Calculated properties

According to r2SCAN, an O atom (bonded to 1 In and 2 Ga; 3.15 Å from the defect) at an O vacancy (charge +2; the missing O was bonded to 1 In, 1 Ga and 1 Zn; nearest metals In at 2.2 Å, Zn at 2.2 Å, Ga at 2.8 Å, Zn at 3.1 Å and In at 3.5 Å) in low-density a-InGaZnO4 (ρ = 5.24 g/cm³) (remark: not checked against measurements; a learned potential made the glass; includes a lasting rearrangement of the glass; without the cell's charged background, about 0.2 eV higher per unit of positive charge; with the core hole its sign may differ) has an O 1s binding energy shift without final-state effects, relative to the O average in the defect-free film of 0.10 eV and an initial-state oxygen 1s core-electron binding energy minus that of the same atom without the defect of 0.02 eV.